crystal & space group & theory & result \\
\hline
Sn$_9$Au$_4$Ca$_{11}$ & Cmmm, #65 & r2SCAN & average QTAIM charge of Ca 1.35 e; average QTAIM charge of Au -1.39 e; average QTAIM charge of Sn -1.04 e \\
Co$_3$CaSi$_4$O$_{12}$ & P1, #1 & r2SCAN+U & average QTAIM charge of Ca 1.62 e; average QTAIM charge of Co 1.44 e; average QTAIM charge of Si 3.32 e; average QTAIM charge of O -1.60 e \\
Ti$_3$Te$_5$ & P$\bar{1}$, #2 & r2SCAN+rVV10 & average QTAIM charge of Ti 1.42 e; average QTAIM charge of Te -0.85 e \\
Mn$_3$Tb$_2$Si$_5$ & P4/mnc, #128 & r2SCAN & average QTAIM charge of Tb 1.49 e; average QTAIM charge of Mn 0.15 e; average QTAIM charge of Si -0.68 e \\
Pt$_2$NiSc$_3$ & P4/mmm, #123 & r2SCAN & average QTAIM charge of Sc 1.62 e; average QTAIM charge of Ni -1.42 e; average QTAIM charge of Pt -1.71 e \\
Y3Mg2Ag3 & Immm & r2SCAN & average QTAIM charge of Y 1.51 e; average QTAIM charge of Mg 0.50 e; average QTAIM charge of Ag -1.84 e \\
Li4Ge5O12 & P-1 & r2SCAN & average QTAIM charge of Li 0.91 e; average QTAIM charge of Ge 2.50 e; average QTAIM charge of O -1.34 e \\
CsPbB$_3$F$_{12}$ & Cm, #8 & r2SCAN & average QTAIM charge of Cs 0.97 e; average QTAIM charge of Pb 1.70 e; average QTAIM charge of B 2.52 e; average QTAIM charge of F -0.85 e \\
BiGa$_3$Pt$_4$Sr$_2$ & P$\bar{4}$m2, #115 & r2SCAN & average QTAIM charge of Sr 1.45 e; average QTAIM charge of Pt -1.17 e; average QTAIM charge of Ga 0.49 e; average QTAIM charge of Bi 0.31 e \\
RbCe$_{2}$CuTe$_{4}$ & Cmcm, No. 63 & r2SCAN+rVV10 & average QTAIM charge of Rb 0.79 e; average QTAIM charge of Ce 1.68 e; average QTAIM charge of Cu 0.19 e; average QTAIM charge of Te -1.09 e \\
BaY5Zn6 & Cmmm & r2SCAN & average QTAIM charge of Ba 0.96 e; average QTAIM charge of Y 1.47 e; average QTAIM charge of Zn -1.39 e \\
C$_{14}$H$_{16}$N$_2$O$_2$ & P2$_1$, #4 & r2SCAN+rVV10 & average QTAIM charge of C 0.30 e; average QTAIM charge of H 0.05 e; average QTAIM charge of O -1.19 e; average QTAIM charge of N -1.30 e \\